| crystal | symmetry | theory | remark | B$_0$ [GPa] |
|---|---|---|---|---|
| Y$_2$Ni$_6$Al$_3$Tl | C2/m | PET-OMat-S (machine-learned potential) | - | 117 |
| MgZnCdHgTe$_4$ | I$\bar{4}$ | PBEsol | - | 42 |
| UMn$_4$P$_2$ | P4$_2$/mnm | PBEsol | - | 256 |
| Cd$_2$HgSeTe$_2$ | Cm | PET-OMAD-S (machine-learned potential) | - | 43 |
| LaIrCoO$_6$ | P312 | CHGNet 0.3.0 (machine-learned potential) | - | 83 |
| Zr$_8$Cu$_2$FeNi | P422 | MACE-MPA-0 (machine-learned potential) | - | 108 |
| Na$_2$TlAs | P2$_1$/m | PBEsol | - | 21 |
| CsRb$_2$CdF$_5$ | Immm | SevenNet-l3i5 (machine-learned potential) | - | 29 |
| Sr$_4$Mg$_3$Al | P4/mmm | SevenNet-0 (machine-learned potential) | - | 20 |
| ordered NaSe$_{0.5}$S$_{0.5}$ | P6$_3$mc | LDA | - | 31 |
| Fe2Al | I4/mmm | PBEsol | doubtful: it relaxed to a cell whose proportions differ from the given one's by over 8% | 140 |
| TaTi$_3$Mo$_2$Pt$_2$ | I4mm | EAM (force field) | - | 180 |
| Fe$_3$Co$_5$Pt | Imm2 | EAM (force field) | - | 168 |
| Al$_2$S$_3$ | R$\bar{3}$c | PBEsol | - | 103 |
| SrCa$_5$Se$_6$ | C2/m | PBEsol | - | 51 |
| TaAu$_5$ | P$\bar{6}$2m | PET-OMAD-S (machine-learned potential) | - | 189 |